Sr2La3Si7 (P-62m) was studied in r2SCAN meta-GGA, where its size of the La NMR quadrupolar coupling CQ equals 14.4 MHz and its highest zero-field quadrupole resonance frequency of the La nuclei equals 3.07 MHz.
CaAu2InAl (P4/nmm) was studied in r2SCAN meta-GGA, where its size of the In NMR quadrupolar coupling CQ equals 76.6 MHz, its highest zero-field quadrupole resonance frequency of the In nuclei equals 12.8 MHz, its electric field gradient Vzz at Al equals -0.88 ×10²¹ V/m², its Al quadrupolar asymmetry parameter ηQ equals 0.00, its size of the Al NMR quadrupolar coupling CQ equals 3.11 MHz and its highest zero-field quadrupole resonance frequency of the Al nuclei equals 0.933 MHz.